Calculated properties

Task: estimate the r2SCAN+rVV10 result for BCl3 on alpha-cristobalite SiO2(101) bearing 4.9 surface Si-H bonds per nm² (molecular adsorption, coverage 0.61 nm⁻²).
Answer: minimum nonbonded Cl(ads)···Si(surf) distance 3.75 Å and largest change in d(B–Cl) from the free to the adsorbed molecule 0.003 Å